First-principles data

compound, space group, case, method, result
PbCdSSe, R3m, -, DFT-PBE, effective mass of electrons 0.22 m_e
AlB2N3, Cmc21, at 4 GPa, DFT-PBE, mean atomic volume 7.2 Å³/atom
gallium carbide Ga4C, R-3m, -, DFT-PBE, enthalpy of formation 0.28 eV/atom
hafnium titanium vanadium silicide HfTiV2Si4, Pm, +3% shear strain between [100] and [010], r2SCAN+rVV10, density of electronic states g(E) within roughly 0.2 eV on either side of the Fermi level 0.569 states/eV per atom